Simulation summary

| compound | case | theory | remark | result |
|---|---|---|---|---|
| H2Se adsorbed on bare monoclinic HfO2(-111) | coverage 0.76 per nm², intact | r2SCAN+rVV10 | at best metastable, as a reacted form is lower in r2SCAN+rVV10 | surface deformation energy 0.21 eV; ΔE_def of the adsorbate 0.01 eV; ΔE_int of the deformed adsorbate and slab -0.92 eV; nonlocal dispersion component of E_ads -0.24 eV; ΔZPE of adsorption 0.06 eV; maximum adsorbate vibrational wavenumber (harmonic approximation) 2410 1/cm |
| Zr(NMe2)4 adsorbed on GaN(0001), with OH on three in four of the top Ga atoms and H2O on the rest | coverage 0.95 per nm², intact | r2SCAN+rVV10 | the slab has an unscreened polarization field; the surface is metastable, as it has a lower form; at best metastable, as a reacted form is lower in r2SCAN+rVV10 | surface deformation energy 0.80 eV; ΔE_def of the adsorbate 1.07 eV; ΔE_int of the deformed adsorbate and slab -3.09 eV; nonlocal dispersion component of E_ads -0.89 eV |
| SiHMe3 adsorbed on hydroxylated bixbyite In2O3(111), with 3.4 bridging OH per nm² | undissociated, 0.56 molecules/nm² | r2SCAN+rVV10 | at best metastable, as a reacted form is lower in r2SCAN+rVV10 | surface deformation energy 0.05 eV; ΔE_def of the adsorbate 0.03 eV; ΔE_int of the deformed adsorbate and slab -0.78 eV; nonlocal dispersion component of E_ads -0.39 eV |
| AlEt3 adsorbed on fluorinated β-Ga2O3(010), with 2.9 terminal F and 8.7 bridging F per nm² | coverage 0.73 per nm², intact | r2SCAN+rVV10 | partly dissociated, with a bond stretched by over 18%; the surface is metastable, as it has a lower form; at best metastable, as a reacted form is lower in r2SCAN+rVV10; a bond of the surface opens | surface deformation energy 2.26 eV; ΔE_def of the adsorbate 3.47 eV; ΔE_int of the deformed adsorbate and slab -8.73 eV; nonlocal dispersion component of E_ads -0.49 eV |